Calculated properties

Calculations on a sheet of AgNO<sub>2</sub> (#44) (layer count 2) with r²SCAN+D3(BJ) yield an ionization energy of 6.62 eV.